Computed values

formula	symmetry	system	method	remark	E$_{form}$ [eV/atom]	experimental value
SiGe7	Amm2	-	r²SCAN	-	0.1	-
GaSn	No. 194	-	LDA	doubtful: it includes the strain energy of another functional's geometry	0.1	-
Sb$_2$GaP$_3$	No. 44	-	RPBE+D3	doubtful: it includes the strain energy of another functional's geometry	0.0	-
ordered Sn$_{0.5}$Ge$_{0.5}$Se$_2$	-	two-dimensional structure	PBEsol	-	-0.2	-
ZrAlN	No. 157	-	PBE	-	-0.7	-
Tl$_2$Ga$_2$Se$_3$Te	No. 156	-	MACE-MPA-0 (machine-learned potential)	doubtful: it includes the strain energy of another functional's geometry	-0.3	-
Zr$_2$Ge$_2$PF	No. 99	-	PBE	-	-1.1	-
WZrSe$_4$	No. 156	-	PET-OMat-S (machine-learned potential)	doubtful: it includes the strain energy of another functional's geometry	-0.7	-
GdGa$_3$O$_6$	No. 8	-	PBEsol	-	-2.3	-
SnP	P-3m1	-	PBEsol	-	0.0	-
Cr$_5$B$_2$Si	No. 140	-	LDA	doubtful: it includes the strain energy of another functional's geometry	-0.4	-
TiPt$_3$Si$_4$	No. 6	-	PET-MAD-S 1.6 (machine-learned potential)	-	-0.6	-
SnAl$_4$	No. 139	-	MACE-MPA-0 (machine-learned potential)	-	0.1	-
CdGe2I6	P-3m1	-	PBE	doubtful: it includes the strain energy of another functional's geometry	-0.6	-
B20 CoGe	P213	-	PBE	-	-0.2	-
CdCrTe2	R3m	-	revPBE	doubtful: it includes the strain energy of another functional's geometry	-0.2	-
ordered SnS$_{0.5}$Se$_{0.5}$	No. 166	-	PBEsol	-	-0.4	-
CaSrTi$_2$O$_6$	No. 38	-	PBE	-	-3.1	-
Cs$_3$Mn$_2$CrF$_{12}$	No. 38	-	PBEsol	-	-2.7	-
BiSbSe3	R3m	-	PBEsol+D3(BJ)	-	-0.3	-
brownmillerite barium indate	-	-	r²SCAN	-	-2.3	-
Cs$_5$Sr$_2$Bi$_3$	No. 139	-	r²SCAN+rVV10	doubtful: it includes the strain energy of another functional's geometry	-0.7	-
In$_8$Te$_3$Se$_3$S$_2$	No. 6	-	SevenNet-l3i5+D3(BJ) (machine-learned potential)	-	-0.4	-
B$_2$NSb	No. 187	-	rev-vdW-DF2	-	1.6	-
ordered Ru$_3$Ge$_{0.5}$Si$_{0.5}$	No. 123	-	PET-OMat-S (machine-learned potential)	-	0.1	-
TlNiGaF$_6$	No. 163	-	PBE+U	-	-2.4	-
MgCdW2O6	R3	-	PBE	-	-1.7	-
PtCu$_5$	No. 164	-	r²SCAN	doubtful: it includes the strain energy of another functional's geometry	0.0	-
Hg2Zn5STe6	R3m	-	PBE+D3	doubtful: it includes the strain energy of another functional's geometry	-0.3	-
SrCaSn$_2$O$_6$	No. 225	-	SCAN	-	-2.5	-
SnBi$_2$Te$_4$	No. 119	-	r²SCAN	doubtful: it includes the strain energy of another functional's geometry	-0.2	SnBi2Te4 (R-3m): formation enthalpy -170.5 kJ/mol (298 K, EMF)
GeSb$_2$SeTe$_3$	No. 160	-	r²SCAN	doubtful: it includes the strain energy of another functional's geometry	0.0	-